First-principles data

Crystal; System; Theory; Remark; Fermi contact coupling A_iso of ¹⁷O [MHz]; ¹⁷O hyperfine coupling A_xx (smallest-magnitude principal value) [MHz]; Intermediate-magnitude principal value of the ¹⁷O hyperfine tensor [MHz]; Oxygen-17 principal hyperfine parameter A of largest magnitude [MHz]
amorphous InGaZnO4; "O atom (neighbours Ga at 1.84 Å (which has 3 O), Zn at 1.97 Å (4 O), In at 2.15 Å (4 O); 2.6 Å from the defect) at an O vacancy holding one H (charge 0; as H on metal; the missing O was bonded to 1 Ga and 2 Zn; nearest metals Ga at 1.7 Å, Zn at 2.1 Å, In at 2.6 Å, Zn at 3.0 Å and Zn at 3.4 Å)"; DFT-r2SCAN; "not checked against measurements; a learned potential made the glass; this form is never the stable one in HSE06"; -77.0; -60.0; -60.0; -111
a-GaZnO (Ga:Zn = 5:1); "O atom (neighbours Ga at 1.82 Å (which has 4 O), Ga at 1.90 Å (3 O), Ga at 1.95 Å (5 O); 3.29 Å from the defect) at an O vacancy holding one H (charge 0; as H on metal; the missing O was bonded to 2 Ga and 1 Zn; nearest metals Ga at 1.9 Å, Ga at 2.0 Å, Zn at 2.3 Å, Ga at 3.2 Å and Ga at 3.3 Å)"; LAK on r2SCAN geometries; "not checked against measurements; a learned potential made the glass; it may ionize in a larger cell; this form is never the stable one in HSE06"; -56.7; -47.6; -47.8; -74.8
a-GaZnO (Ga:Zn = 2:1); "O atom (neighbours Ga at 1.86 Å (which has 4 O), Zn at 1.97 Å (4 O), Zn at 2.09 Å (5 O); H at 2.10 Å; 2.09 Å from the defect) at an O vacancy holding two H (charge +1; as two H on metals; the missing O was bonded to 2 Ga and 2 Zn; nearest metals Ga at 2.2 Å, Zn at 2.4 Å, Ga at 2.4 Å, Zn at 2.6 Å and Ga at 3.6 Å)"; LAK on r2SCAN geometries; "a learned potential made the glass; this form is never the stable one in HSE06"; -55.0; -24.0; -26.0; -114
a-InGaO (In:Ga = 1:2); "O atom (neighbours Ga at 1.80 Å (which has 3 O), Ga at 1.84 Å (4 O), In at 2.17 Å (6 O); 3.1 Å from the defect) at an O vacancy (charge +1; the missing O was bonded to 1 In and 3 Ga; nearest metals Ga at 1.8 Å, Ga at 1.8 Å, Ga at 2.3 Å, In at 2.8 Å and Ga at 3.1 Å)"; DFT-r2SCAN; "not checked against measurements; a learned potential made the glass; this form is never the stable one in HSE06"; -41.8; -34.5; -34.8; -56.2